{"formula": "tetragonal Ir4Ni5(110) surface", "sg": "No. 139", "case": "5.5 Å film", "xc": "DFT-r2SCAN", "density of states within about 0.2 eV of the Fermi level [states/eV per atom]": 1.696}
{"formula": "tetragonal ZrPd5In4(110) surface", "sg": "No. 123", "case": "9.4 Å film", "xc": "optB88-vdW", "remark": "doubtful", "density of states within about 0.2 eV of the Fermi level [states/eV per atom]": 0.464}
{"formula": "trigonal RuRhCoAl3(11-20) surface", "sg": "No. 156", "case": "6.2 Å film", "xc": "DFT-r2SCAN", "density of states within about 0.2 eV of the Fermi level [states/eV per atom]": 0.588}
{"formula": "RhPt3", "sg": "I4/mmm", "case": "(100) surface, 3.9 Å film", "xc": "DFT-HSE06", "remark": "doubtful", "density of states within about 0.2 eV of the Fermi level [states/eV per atom]": 0.646}
{"formula": "Rh4NiZn", "sg": "C2/m", "case": "(010) surface, 7.9 Å film", "xc": "DFT-HSE06", "density of states within about 0.2 eV of the Fermi level [states/eV per atom]": 0.835}
{"formula": "2H-NbTe2", "case": "isolated sheet, 2 layers", "xc": "rev-vdW-DF2", "density of states within about 0.2 eV of the Fermi level [states/eV per atom]": 1.017}
{"formula": "cubic DyH2(110) surface", "case": "3.7 Å film", "xc": "DFT-PBEsol", "density of states within about 0.2 eV of the Fermi level [states/eV per atom]": 2.688, "spin polarisation near the Fermi level [%]": -90.08, "largest spin moment on one atom [μB]": 4.638}
{"formula": "hexagonal MgNi3", "sg": "No. 194", "xc": "DFT-HSE06", "density of states within about 0.2 eV of the Fermi level [states/eV per atom]": 0.348, "spin polarisation near the Fermi level [%]": -50.12, "largest spin moment on one atom [μB]": 0.645}
{"formula": "rhombohedral AuInSn2", "sg": "No. 160", "xc": "DFT (LDA)", "density of states within about 0.2 eV of the Fermi level [states/eV per atom]": 0.423, "mean Fermi velocity [10⁵ m/s]": 10.09}
{"formula": "Ni3Cu", "sg": "Imm2", "case": "(100) surface, 7.4 Å film", "xc": "DFT-PBEsol", "density of states within about 0.2 eV of the Fermi level [states/eV per atom]": 1.385, "spin polarisation near the Fermi level [%]": -78.37, "largest spin moment on one atom [μB]": 0.707}
{"formula": "orthorhombic La2Cu2Ga(100) surface", "sg": "No. 71", "case": "6.4 Å film", "xc": "DFT-r2SCAN", "density of states within about 0.2 eV of the Fermi level [states/eV per atom]": 0.745}
{"formula": "ScInAl", "case": "(11-20) film, about 14 Å thick, with Cd for the outermost Al", "xc": "HISS", "density of states within about 0.2 eV of the Fermi level [states/eV per atom]": 0.385}
{"formula": "tetragonal Ti3Ni5(110) surface", "sg": "No. 123", "case": "8.7 Å film", "xc": "DFT-HSE06", "density of states within about 0.2 eV of the Fermi level [states/eV per atom]": 0.490}
{"formula": "trigonal Ru4Rh(0001) surface", "sg": "No. 164", "case": "21.3 Å film", "xc": "WC", "density of states within about 0.2 eV of the Fermi level [states/eV per atom]": 1.100}
{"formula": "tetragonal La2Au2Ga(100) surface", "sg": "No. 127", "case": "7.9 Å film", "xc": "DFT-HSE06", "remark": "doubtful", "density of states within about 0.2 eV of the Fermi level [states/eV per atom]": 0.701}
{"formula": "rhombohedral Ta3WC3(11-20) surface", "sg": "No. 160", "case": "7.7 Å film", "xc": "HISS", "density of states within about 0.2 eV of the Fermi level [states/eV per atom]": 0.314}
{"formula": "monoclinic Au2Ag3Zn6(001) surface", "sg": "No. 12", "case": "10.0 Å film", "xc": "WC", "remark": "doubtful", "density of states within about 0.2 eV of the Fermi level [states/eV per atom]": 0.296}
{"formula": "tetragonal BaIr2As2(100) surface", "sg": "No. 139", "case": "8.1 Å film", "xc": "DFT-r2SCAN", "density of states within about 0.2 eV of the Fermi level [states/eV per atom]": 0.308}
{"formula": "Zr2Co3Si4", "sg": "Cmce", "case": "(110) surface, 9.6 Å film", "xc": "DFT-HSE06", "density of states within about 0.2 eV of the Fermi level [states/eV per atom]": 0.412}
{"formula": "orthorhombic Ba3SnCl2", "sg": "No. 71", "xc": "MS-B86bl", "density of states within about 0.2 eV of the Fermi level [states/eV per atom]": 0.191}
{"formula": "hexagonal Mg2PtSn(11-20) surface", "sg": "No. 194", "case": "11.5 Å film", "xc": "DFT-r2SCAN", "remark": "doubtful", "density of states within about 0.2 eV of the Fermi level [states/eV per atom]": 0.221}
{"formula": "tetragonal Ta5W4Cu(110) surface", "sg": "No. 123", "case": "9.1 Å film", "xc": "r2SCAN+SOC", "density of states within about 0.2 eV of the Fermi level [states/eV per atom]": 0.826}
{"formula": "orthorhombic Pu(010) surface", "sg": "No. 70", "case": "12.4 Å film", "xc": "DFT-HSE06", "density of states within about 0.2 eV of the Fermi level [states/eV per atom]": 1.157}
{"formula": "SrAu4ZnIn", "sg": "I-4m2", "case": "(100) surface, 7.1 Å film", "xc": "DFT-r2SCAN", "remark": "doubtful", "density of states within about 0.2 eV of the Fermi level [states/eV per atom]": 0.285}
{"formula": "tetragonal Fe2RhAu(100) surface", "sg": "No. 139", "case": "5.7 Å film", "xc": "PBEsol+SOC", "density of states within about 0.2 eV of the Fermi level [states/eV per atom]": 0.858, "largest spin moment on one atom [μB]": 3.089, "largest orbital moment on one atom, in size [μB]": 0.073}
{"formula": "Ni2Se3", "sg": "R-3c", "case": "(10-11) surface, 7.5 Å film", "xc": "r2SCAN+rVV10", "density of states within about 0.2 eV of the Fermi level [states/eV per atom]": 0.666}
{"formula": "HfNbTi3C5", "sg": "I4mm", "xc": "HSE12s", "density of states within about 0.2 eV of the Fermi level [states/eV per atom]": 0.164}
{"formula": "ScHfCo2", "sg": "P4/mmm", "case": "(110) surface, 8.8 Å film", "xc": "DFT-PBEsol", "density of states within about 0.2 eV of the Fermi level [states/eV per atom]": 0.664, "spin polarisation near the Fermi level [%]": -0.84, "largest spin moment on one atom [μB]": 0.123}
{"formula": "monoclinic Ir2In5(001) surface", "sg": "No. 15", "case": "11.4 Å film", "xc": "DFT-r2SCAN", "density of states within about 0.2 eV of the Fermi level [states/eV per atom]": 0.350}
{"formula": "orthorhombic Ti2Pt3(010) surface", "sg": "No. 63", "case": "4.7 Å film", "xc": "DFT-HSE06", "density of states within about 0.2 eV of the Fermi level [states/eV per atom]": 0.537}
{"formula": "tetragonal Ba2O(100) surface", "sg": "No. 129", "case": "7.6 Å film", "xc": "r2SCAN+SOC", "density of states within about 0.2 eV of the Fermi level [states/eV per atom]": 1.028}
{"formula": "monoclinic TaSn2S4Se2", "sg": "No. 12", "case": "isolated sheet, 2 layers", "xc": "HSE06+D3(BJ)", "density of states within about 0.2 eV of the Fermi level [states/eV per atom]": 0.154}